Calculated properties

According to DFT-r2SCAN, ordered Ge0.875Si0.125 [Cmm2, #35] (biaxially strained by -1% in the (001) plane) has a longest distance from Ge to its first shell of neighbours of 2.451 Å and a strain normal to the (001) plane of 0.395 %. At the DFT-PBEsol level, HfSn2GeO8 [Pmmm, #47] (biaxially strained by -1.6% in the (100) plane) shows a longest distance from Ge to its first shell of neighbours of 1.987 Å and a strain normal to the (100) plane of 1.152 %.